## the gas-phase reaction SnCl3(NHiPr) → SnHCl3 + HN=CMe2
PBE0-D3(BJ) results
remark: not checked against measurements
ΔrH(298 K): 93.7 kJ/mol
entropy change of the reaction at 298 K and 1 bar: 174 J/(mol K)

## protonolysis reaction MoCl₅(g) + CH₃OH(g) → Mo(CH₃O)Cl₄(g) + HCl(g)
r²SCAN-D4//ωB97X-D3(BJ) results
remark: the same calculation in ωB97M-V missed its lab check on transition metals' reaction enthalpies
reaction enthalpy ΔHr (298 K): -40.9 kJ/mol